DFT results

Task: estimate the r2SCAN with semicore states result for an O atom (bonded to 1 In and 3 Zn at 1.95 to 2.12 Å) in indium zinc oxide (amorphous, 1 In per 2 Zn) (defect-free, quenched sample 3) (remark: such values missed their lab check; a learned potential made the glass).
Answer: ¹⁷O quadrupolar coupling constant C_Q -2.16 MHz

Task: estimate the DFT (r2SCAN) result for an O atom (bonded to 1 In, 1 Ga and 1 Zn; 3.39 Å from the defect) at an O vacancy (charge 0; the missing O was bonded to 3 In; nearest metals In at 1.8 Å, In at 2.0 Å, In at 2.5 Å, Zn at 3.4 Å and Ga at 3.5 Å) in amorphous In-Ga-Zn oxide (In:Ga:Zn = 2:3:1) (remark: such values missed their lab check; a learned potential made the glass).
Answer: ¹⁷O quadrupolar coupling constant C_Q 3.63 MHz and electric field gradient asymmetry parameter 0.60